Computed values

Task: estimate the r2SCAN+rVV10 result for a (101)-oriented surface of TiTe3 (#11).
Answer: E_surf 0.26 J m-2

Q: What does HSE give for NiCr3O6 (#146)?
A: The calculated E_gap is 1.76 eV.

Task: estimate the r2SCAN+rVV10 result for AlCO4 (P-1).
Answer: net magnetic moment μ 0.03 μB/atom

Task: estimate the HSE06 fit to orders result for ZnMn3O4 (#215) (transition: Néel).
Answer: HSE06 Weiss constant from a fit to ordered spin states -879 K